Computed values

Ge₃TeSe₂ in #156 was studied in an optimally tuned hybrid (PBE-based), where its tuned share of exact exchange at short range equals 21.2 % and its spread of the Wannier function that it's tuned on equals 3.42 Å².

CaHf₄Se₈(0001) in #166 was studied in r²SCAN, where its surface energy equals 0.33 J/m2.

Ba₂Cu₂ZrS₅ in #12 was studied in r²SCAN, where its bulk modulus equals 60 GPa.

BeTe in F-43m was studied in AMSET without the carriers' screening of phonons (r²SCAN's bands fitted to HSE06's, with spin-orbit coupling), where its mobility of electrons at 600 K by AMSET equals 116 cm²/(V s), its peak power factor with electrons at 600 K by AMSET equals 30.6 μW/(cm K²), its Seebeck coefficient with 10¹⁹ electrons per cm³ at 600 K by AMSET equals -381 μV/K, its peak figure of merit with electrons at 600 K for an assumed lattice equals 1.05, its mobility of electrons at 600 K by AMSET along the second-best axis equals 116 cm²/(V s) and its rate at which polar phonons scatter electrons in the pure crystal at 600 K equals 28.9 per ps.

Within r²SCAN, M-type GdTaO4 in C2/c (remark: without scattering by spins) is found to have a lattice thermal conductivity along a at 300 K by the Boltzmann equation in r2SCAN of 6.22 W/(m K), a lattice thermal conductivity along b at 300 K by the Boltzmann equation in r2SCAN of 4.34 W/(m K), a lattice thermal conductivity along c at 300 K by the Boltzmann equation in r2SCAN of 6.26 W/(m K), a mean lattice thermal conductivity with one isotope of each element at 300 K by the Boltzmann equation in r2SCAN of 5.49 W/(m K) and a lattice thermal conductivity in its best direction at 300 K by the Boltzmann equation in r2SCAN of 6.34 W/(m K).

Within HSE06, Mg₄VO₅ in #12 (temperature: 300) (remark: without scattering by spins) is found to have a lattice thermal conductivity in its best direction at 300 K by the Boltzmann equation in HSE06 of 33.54 W/(m K), a mean lattice thermal conductivity with one isotope of each element at 300 K by the Boltzmann equation in HSE06 of 28.53 W/(m K), a lattice thermal conductivity along a at 300 K by the Boltzmann equation in HSE06 of 26.26 W/(m K), a lattice thermal conductivity along b at 300 K by the Boltzmann equation in HSE06 of 33.54 W/(m K) and a lattice thermal conductivity along c at 300 K by the Boltzmann equation in HSE06 of 24.51 W/(m K).

CrTi₄N₅ in #87 (double counting: fixed, bands: r2scan, kelvin: 600) was studied in r²SCAN+DMFT at 600 K with a fixed double counting, where its resistivity's change with a tenth of the assumed scattering rate equals 49 %.

Cu₂HgGeSeS₃ in #8 (temperature: 300, mass of: Hg, mass: 112.4) was studied in Boltzmann equation in r²SCAN, with Hg's mass set to 112.4, where its share of the lattice thermal conductivity that is tunnelling between modes at 300 K by the Boltzmann equation in r2SCAN, with one element's mass changed equals 5.53 %, its share of the heat-carrying phonons' scattering that is by four-phonon collisions at 300 K by the Boltzmann equation in r2SCAN, with one element's mass changed equals 24.1 %, its free path beyond which half of the heat is carried at 300 K by the Boltzmann equation in r2SCAN, with one element's mass changed equals 71.5 nm, its lattice thermal conductivity along a at 300 K by the Boltzmann equation in r2SCAN, with one element's mass changed equals 2.46 W/(m K), its lattice thermal conductivity along b at 300 K by the Boltzmann equation in r2SCAN, with one element's mass changed equals 2.28 W/(m K) and its lattice thermal conductivity along c at 300 K by the Boltzmann equation in r2SCAN, with one element's mass changed equals 1.76 W/(m K).

KInTe₂ in #140 was studied in HSE06, where its calculated least direct gap equals 2.07 eV, its calculated band gap with spin-orbit coupling equals 1.64 eV, its density equals 4.79 g/cm³ and its energy above competing phases equals -64 meV/atom.

Zr₃C₂S in #194 was studied in r²SCAN, where its bulk modulus equals 187 GPa.

Nb₄Fe₄Si₇ in #139 was studied in r²SCAN, where its bulk modulus equals 192 GPa.

Within r²SCAN, NiVTe₂(101̄3) in #164 is found to have a surface energy of 0.48 J/m2.